Computed values

CoNi₃Si₈ (R3̄m) was studied in PBE (remark: doubtful: the result may have an error that comes from the set-up or the analysis), where its longest Si bond length in the first coordination shell equals 2.699 Å.
IrPtGeSi (Pm) ((001) plane strained biaxially by -3%) was studied in PBE, where its longest Si bond length in the first coordination shell equals 2.841 Å and its strain perpendicular to the (001) plane equals 3.186 %.
Within PBE, ordered Ge₀.₅Si₀.₅O₂ (P2₁2₁2) is found to have a longest Si bond length in the first coordination shell of 1.846 Å.
Within PBE, PtPd₂NiSi₄ (Pm) ([010] axis strained uniaxially by +1.5%) is found to have a longest Si bond length in the first coordination shell of 2.917 Å and a mean transverse strain ε_trans of -0.590 %.
Within PBEsol, FeB-type titanium monosilicide ([010] axis strained uniaxially by +0.5%) is found to have a longest Si bond length in the first coordination shell of 2.736 Å and a mean transverse strain ε_trans of -0.145 %.
Within PBEsol, ordered Sn₀.₅Si₀.₅O₂ (P2) ((100) plane strained biaxially by -1.6%) is found to have a longest Si bond length in the first coordination shell of 1.661 Å and a strain perpendicular to the (100) plane of 1.092 %.
Within r2SCAN, Si₁₁C (Pm) ((001) plane strained biaxially by -1%) is found to have a longest Si bond length in the first coordination shell of 2.424 Å and a strain perpendicular to the (001) plane of 0.404 %.
Within PBE, Pt₇NiGeSi₇ (Pm) ([010] axis strained uniaxially by -1.2%) is found to have a longest Si bond length in the first coordination shell of 2.928 Å and a mean transverse strain ε_trans of 0.433 %.
ordered Ge₀.₂₅Si₀.₇₅ (Cm) ((001) plane strained biaxially by -3%) was studied in PBEsol, where its longest Si bond length in the first coordination shell equals 2.400 Å and its strain perpendicular to the (001) plane equals 1.452 %.
Within PBE, ordered Si₁.₅Ge₁.₅N₄ (Pm) ((001) plane strained biaxially by -2.4%) is found to have a longest Si bond length in the first coordination shell of 1.757 Å and a strain perpendicular to the (001) plane of 1.758 %.
ordered PtGe₀.₅Si₀.₅ (Pmn2₁) was studied in PBE, where its longest Si bond length in the first coordination shell equals 2.637 Å.
PdNi₃Si₄ (Pm) ((100) plane strained biaxially by -1%) was studied in PBE, where its longest Si bond length in the first coordination shell equals 2.770 Å and its strain perpendicular to the (100) plane equals 1.191 %.
Within PBEsol, CoNi2Si6 (Immm) (-1% uniaxial strain along [100]) is found to have a longest Si bond length in the first coordination shell of 2.329 Å.
Si₄C₃Ge (Pmm2) (at 6 GPa) was studied in rev-vdW-DF2, where its longest Si bond length in the first coordination shell equals 2.419 Å and its relative volume variation equals -6.875 %.
Within r2SCAN, SnGe₄Si₇ (Cm) ([010] axis strained uniaxially by +0.75%) is found to have a longest Si bond length in the first coordination shell of 2.540 Å and a mean transverse strain ε_trans of -0.147 %.
CoPdSi₂ (P2₁) ([010] axis strained uniaxially by +3%) was studied in PBEsol, where its longest Si bond length in the first coordination shell equals 2.960 Å and its mean transverse strain ε_trans equals -1.083 %.